{"formula": "CdHgS2", "sg": "P-6m2", "xc": "HSE", "calculated minimum vertical band gap [eV]": 0.894}
{"formula": "Ga2AlBAs4", "sg": "P3m1", "case": "uniaxial ε_[1-100] = -4.5%, ε_⊥ = 0", "xc": "r²SCAN+D3(BJ)", "calculated minimum vertical band gap [eV]": 0.235}